LDA run on CaZnCdGaAl in C2, No. 5 finished: density of states within about 0.4 eV of the Fermi level = 0.331 states/eV per atom
PET-OMat-S+D3(BJ) (machine-learned potential) run on Bi2S3 in C2/c finished: formation energy = -0.44 eV/atom [measured: Bi2S3 (bismuthinite, Pnma): formation enthalpy -143.1 kJ/mol, or -0.2966 eV/atom]